Simulation summary

With DFT (PBE), we obtain for a neutral Co vacancy in B2 CoAl in Pm-3m (32-atom cell) an electronic DOS in a window of about ±0.4 eV centered on the Fermi energy of 0.463 states/eV per atom, a spin polarization P close to the Fermi level of 2.06 %, a cell spin magnetic moment of 0.823 μ_B and a maximum site-projected spin moment of 0.117 μ_B. With DFT (PBEsol), we obtain for Ge substituting for Bi in CsBi2 in Fd-3m (1 in 16) an electronic DOS in a window of about ±0.4 eV centered on the Fermi energy of 0.474 states/eV per atom. With r2SCAN meta-GGA, we obtain for Y(Hf) (site 1 of 2) in D024 HfPt₃ (on 1 of 8 sublattice sites) an electronic DOS in a window of about ±0.4 eV centered on the Fermi energy of 0.337 states/eV per atom. With DFT (PBEsol), we obtain for InGaPSb in Cm an electronic DOS in a window of about ±0.4 eV centered on the Fermi energy of 0.083 states/eV per atom. Calculations on P(Ge) (site 1 of 3) in SnSi₅C₃Ge₃ in P1 (on 1 of 6 sublattice sites) with DFT (PBEsol) yield an electronic DOS in a window of about ±0.4 eV centered on the Fermi energy of 0.146 states/eV per atom. With DFT (PBE), we obtain for Ni6CdHg2Pb3 in P-6m2 an electronic DOS in a window of about ±0.4 eV centered on the Fermi energy of 0.579 states/eV per atom and an excess enthalpy over a mechanical mixture of P-6m2 Ni₂CdPb and P-6m2 Ni₂HgPb of -1.612 meV/atom. Calculations on Ti(Zr) (next to 3 N) in Zr₄Al₂CN in P-3m1 (on 1 of 16 sublattice sites) with DFT (PBEsol) yield an electronic DOS in a window of about ±0.4 eV centered on the Fermi energy of 0.389 states/eV per atom. With r2SCAN meta-GGA, we obtain for neutral Vac(Si) (next to 2 Mo, 4 Si and 2 Ti) in Ti₃MoSi₈ in Imm2 (supercell of 36 atoms) an electronic DOS in a window of about ±0.4 eV centered on the Fermi energy of 0.317 states/eV per atom. Calculations on O(N) (site 3 of 3) in Ti₆CN₅ in C2/m (20% O doping) with r2SCAN meta-GGA yield an electronic DOS in a window of about ±0.4 eV centered on the Fermi energy of 0.395 states/eV per atom. Calculations on delta′-niobium nitride with PW91 yield an electronic DOS in a window of about ±0.4 eV centered on the Fermi energy of 0.213 states/eV per atom. With DFT (PBEsol), we obtain for Sc₂BC₂ in Fmmm an electronic DOS in a window of about ±0.4 eV centered on the Fermi energy of 0.357 states/eV per atom. With DFT (PBEsol), we obtain for W(Zr) (site 3 of 3) in Zr₅Al₂C₃ in C2/m (on 1 of 15 sublattice sites) an electronic DOS in a window of about ±0.4 eV centered on the Fermi energy of 0.342 states/eV per atom. With TPSS, we obtain for P substituting for B in AlB2-type TaB2 in P6/mmm (under +0.75% of biaxial strain in the (0001) plane, 25% P) an electronic DOS in a window of about ±0.4 eV centered on the Fermi energy of 0.328 states/eV per atom. With AM05, we obtain for O(N) (next to 6 V) in TaV₂N₃ in P-6m2 (16.7% O doping) an electronic DOS in a window of about ±0.4 eV centered on the Fermi energy of 0.274 states/eV per atom. Calculations on a neutral Si vacancy (next to 1 Co, 1 Ir, 2 Ni and 6 Si) in IrCoNiSi6 in Imm2 (36-atom cell) with DFT (PBEsol) yield an electronic DOS in a window of about ±0.4 eV centered on the Fermi energy of 0.323 states/eV per atom. Calculations on B(N) in TiN (titanium nitride) in I4/mmm (-1% biaxial strain in the (001) plane, 1/16 doping) with DFT (PBEsol) yield an electronic DOS in a window of about ±0.4 eV centered on the Fermi energy of 0.381 states/eV per atom. Calculations on Zn(In) (11-fold site) in Pd₂In₃ in P-3m1 (on 1 of 18 sublattice sites) with DFT (PBEsol) (remark: doubtful) yield an electronic DOS in a window of about ±0.4 eV centered on the Fermi energy of 0.342 states/eV per atom. Calculations on TiMoW₂Ge₈ in Pm with PBE+rVV10L yield an electronic DOS in a window of about ±0.4 eV centered on the Fermi energy of 0.344 states/eV per atom. Calculations on WMo₂VS₈ in Pmm2 with PBE+D3(BJ) yield an electronic DOS in a window of about ±0.4 eV centered on the Fermi energy of 0.245 states/eV per atom. With r2SCAN meta-GGA, we obtain for W(Sc) (site 2 of 2) in Sc₆CdIn in P-6m2 (on 1 of 18 sublattice sites) (remark: doubtful: the average over energy may be far from the value at the Fermi level itself, and can even change the other way) an electronic DOS in a window of about ±0.4 eV centered on the Fermi energy of 1.071 states/eV per atom. Calculations on ordered Ga₀.₂₅Al₀.₇₅As in P-3m1 with DFT-LDA yield an electronic DOS in a window of about ±0.4 eV centered on the Fermi energy of 0.313 states/eV per atom. With DFT (PBEsol), we obtain for Ti₂TaNbRu₄ in P4/mmm an electronic DOS in a window of about ±0.4 eV centered on the Fermi energy of 0.793 states/eV per atom. With DFT (PBE), we obtain for Pt(Ni) (site 1 of 2) in BaHfNi₄Al₆ in P6/mmm (on 1 of 12 sublattice sites) an electronic DOS in a window of about ±0.4 eV centered on the Fermi energy of 0.583 states/eV per atom. With DFT (PBEsol), we obtain for RuCoRh in P3m1 an electronic DOS in a window of about ±0.4 eV centered on the Fermi energy of 1.294 states/eV per atom, a spin polarization P close to the Fermi level of -9.27 % and a maximum site-projected spin moment of 1.328 μ_B. With PBE+D3(BJ), we obtain for W(Mo) in MoNbSe₄ in P-6m2 (on 1 of 4 sublattice sites) an electronic DOS in a window of about ±0.4 eV centered on the Fermi energy of 0.396 states/eV per atom. With r2SCAN+rVV10, we obtain for TaSnS₃Se in Pm an electronic DOS in a window of about ±0.4 eV centered on the Fermi energy of 0.309 states/eV per atom. Calculations on a neutral Sn interstitial in Sn in P63/mmc (32-atom cell) with DFT (PBEsol) yield an electronic DOS in a window of about ±0.4 eV centered on the Fermi energy of 0.214 states/eV per atom. With r2SCAN meta-GGA, we obtain for In₅GaAs₂N₄ in Cm an electronic DOS in a window of about ±0.4 eV centered on the Fermi energy of 0.046 states/eV per atom. With DFT (PBE), we obtain for Ga substituting for Ge in CaPd2Ge2 in I4/mmm (10% Ga) an electronic DOS in a window of about ±0.4 eV centered on the Fermi energy of 0.506 states/eV per atom. With WC, we obtain for a neutral Si-on-Ti antisite in TiNiSi4 in R-3m (24-atom cell) an electronic DOS in a window of about ±0.4 eV centered on the Fermi energy of 0.357 states/eV per atom. Calculations on Sb(Se) (site 2 of 5) in Pt₃TeSe₅ in P3m1 (on 1 of 20 sublattice sites) with rev-vdW-DF2 yield an electronic DOS in a window of about ±0.4 eV centered on the Fermi energy of 0.304 states/eV per atom. Calculations on I substituting for Se (next to 2 Sn and 1 Ti) in a sheet of ZrTiSnSe6 (5.56% I) with DFT (PBEsol) yield an electronic DOS in a window of about ±0.4 eV centered on the Fermi energy of 0.227 states/eV per atom.